{"formula": "LiYAuTl", "sg": "F-43m, No. 216", "xc": "DFT-LDA", "formation energy [eV/atom]": -0.65}
{"formula": "Ba2Ca2SiGeTe8", "sg": "Pm, No. 6", "xc": "DFT-LDA", "remark": "doubtful: it includes the strain energy of another functional's geometry", "formation energy [eV/atom]": -0.93}
{"formula": "Li6PN", "sg": "P-6m2, No. 187", "case": "1 + 1 superlattice", "xc": "PET-OMat-S+D3(BJ) (machine-learned potential)", "formation energy [eV/atom]": -0.59}
{"formula": "MgCd3SeTe2S", "sg": "Pm, No. 6", "xc": "MACE-MPA-0 (machine-learned potential)", "formation energy [eV/atom]": -0.66}